First-principles data

Compound; Symmetry; Case; Functional; Remark; Result
NiIrTiSc (110); F-43m; slab thickness = 10.9 Å; HSE06 hybrid DFT; -; theoretical band gap 0.00 eV
ordered Zr0.5Ti0.5SeTe; -; neutral Ti-on-Te antisite defect in a sheet, 36 atoms/cell; r2SCAN-L; doubtful; work function 4.64 eV
Sn5PbSe6 (010); C2/m; slab thickness = 19.0 Å; HSEsol+SOC; -; electron affinity 4.47 eV
PtPdTa8; P-1; -; DFT (PBEsol); -; volume 17.1 Å³ per atom
Sn3Pt2S10; P-3m1; neutral Sn interstitial, 45-atom cell; r2SCAN+rVV10; doubtful; "net spin moment of the cell 0.229 μB; largest spin moment on one atom 0.019 μB"
Mo5V; Cmmm; -; vdW-DF3-opt2; -; density of states within about 0.2 eV of the Fermi level 0.552 states/eV per atom
Hf4S (001); P2/c; slab thickness = 11.4 Å; DFT-LDA; -; density of states within about 0.2 eV of the Fermi level 1.028 states/eV per atom
NaAcPo2; R-3m; -; DFT (PBEsol); -; "hole mass (harmonic mean over directions) 0.391 m_e; shear modulus (Hill average) 13.44 GPa; Young's modulus (Hill average) 34.06 GPa; elastic constant C11 49.91 GPa; elastic constant C12 15.75 GPa"
Ba2Cu6P3; P-62m; -; SevenNet-0 (machine-learned potential); -; volume 20.2 Å³ per atom
InNiCoSb (100); P21; slab thickness = 4.9 Å; WC; doubtful: it includes the strain energy of another functional's geometry; surface energy 1.03 J/m²
Pt2ZrSe5Te; Cm; -; r2SCAN+D3(BJ); -; hole mass (harmonic mean over directions) 0.759 m_e
Ba3LaO4; I4/mmm; (100) surface, 5.4 Å film; HSE06 hybrid DFT; -; work function 2.61 eV